Simulation summary

- Sn2PtPd3Tm2 in R3m: PBE (remark: 4f levels left out) computed band gap 0.00 eV
- Sb2O6S in P21212, treated as non-magnetic: PBE computed band gap 3.98 eV
- BaLiCl3 in R-3c: DD-RSH-CAM with spin-orbit coupling computed band gap 7.86 eV
- AlLiNa4Se4 in I-4: HSE06 computed band gap 2.95 eV
- mercury(II) molybdate in C2/c: an optimally tuned hybrid with spin-orbit coupling computed band gap 3.93 eV
- EuZrB2O6 in R-3: r2SCAN computed band gap 0.68 eV
- Ac2TeSeF2 in P4/nmm: HSE06 computed band gap 1.61 eV
- Rb3Sc2CrO6 in R-3m: r2SCAN computed band gap 2.52 eV
- SnHfSe2S in Pmn21: HSE06+D3 computed band gap 1.20 eV
- zavaritskite (bismuth oxyfluoride): HSE06 computed band gap 4.51 eV [observed: band gap = 3.4 eV]
- HgRbCsCl4 in Ama2: an optimally tuned hybrid with spin-orbit coupling computed band gap 6.35 eV
- CrBa3O5 in I4/mcm: r2SCAN+U+rVV10 computed band gap 1.75 eV
- NiAsP in P2/m: r2SCAN computed band gap 0.00 eV
- WTiCu6S8 in F-43m: HSE06 computed band gap 2.11 eV
- U5N4S in R-3m: r2SCAN computed band gap 0.00 eV
- RuFe2Sr3O8 in P4/mmm: r2SCAN computed band gap 0.00 eV
- ZnHgGeSe4 in I-4: HSE06 computed band gap 1.59 eV
- ZnBa2H6 in C2, start: HSE06: GW (G0W0 from HSE06) computed band gap 4.68 eV
- Bi3Ca4Cs in P4/mmm: HSE06 computed band gap 0.59 eV
- GeNb3S6 in P63/mcm: PBE computed band gap 0.00 eV
- yttrium oxycyanamide in P-3m1: PBE computed band gap 4.01 eV
- ZnSr2As2 in Cmc21: HSE06 computed band gap 1.13 eV
- PbNaF3 in P63: HSE06+D3 computed band gap 5.57 eV
- Al9Pt5Ni4 in P-3m1: PBE computed band gap 0.00 eV